First-principles data

Al on Zn's site next to interstitial O in InGaZnO4 (P2/m) (Ga and Zn ordered in rows, charge -1, on the O site with 2 Ga at 1.89 to 1.90 Å and 2 Zn at 1.99 to 2.34 Å, atom: O with 1 Al at 1.76 Å, 1 Ga at 1.79 Å and 1 Zn at 2.04 Å, part of the defect) was studied in PBEsol ΔSCF on r2SCAN geometries (remark: such values missed their lab check), where its core-level O 1s binding-energy shift (relative to the mean over O's sites in the perfect crystal) equals -1.64 eV.